DFT results

Task: estimate the HSE result for Sc at an interstitial site in elemental silicon (charge +1, spin 1, about C3v symmetry, nucleus: Si with 4 Si at 2.31 to 2.44 Å and 1 Sc at 2.55 Å, 2.55 Å from the atom with the most spin) (remark: the ground state is unsure; the isotropic part lacks core polarization).
Answer: ²⁹Si principal hyperfine coupling constant (smallest in magnitude) 5.91 MHz, ²⁹Si principal hyperfine coupling constant (intermediate in magnitude) 5.91 MHz and ²⁹Si A-tensor eigenvalue of greatest magnitude 6.44 MHz

Q: What does HSE give for interstitial Fe in 4H-SiC [P63mc] (4H polytype, charge -1, spin 1/2, about C1 symmetry, nucleus: Si with 4 C at 1.78 to 1.90 Å, 3.8 Å from the atom with the most spin) (remark: the isotropic part lacks core polarization)?
A: The ²⁹Si principal hyperfine coupling constant (smallest in magnitude) is -23.5 MHz, the ²⁹Si principal hyperfine coupling constant (intermediate in magnitude) is -24.0 MHz and the ²⁹Si A-tensor eigenvalue of greatest magnitude is -28.5 MHz.

Task: estimate the HSE result for Y on the Si site in β-trisilicon tetranitride (charge 0, spin 1/2, about Cs symmetry, nucleus: Si with 4 N at 1.65 to 1.78 Å, 3.72 Å from the atom with the most spin, mean of 2 alike) (remark: the isotropic part lacks core polarization).
Answer: ²⁹Si principal hyperfine coupling constant (smallest in magnitude) 3.22 MHz, ²⁹Si principal hyperfine coupling constant (intermediate in magnitude) 3.61 MHz and ²⁹Si A-tensor eigenvalue of greatest magnitude 3.99 MHz